Computed values

Within r²SCAN, a Zn atom (bonded to 4 O; to 5 O without the defect; 2.59 Å from the defect) at an O vacancy (charge 0; the missing O was bonded to 1 In, 2 Ga and 1 Zn; nearest metals In at 1.2 Å, Ga at 1.7 Å, Ga at 2.3 Å, Zn at 2.6 Å and In at 3.6 Å) in amorphous InGaZnO₄ quenched at 270 K/ps (remark: such values missed their lab check; a learned potential made the glass) is found to have a ⁶⁷Zn quadrupolar coupling constant C_Q of 19.7 MHz and an asymmetry ηQ of the quadrupole coupling tensor of 0.76.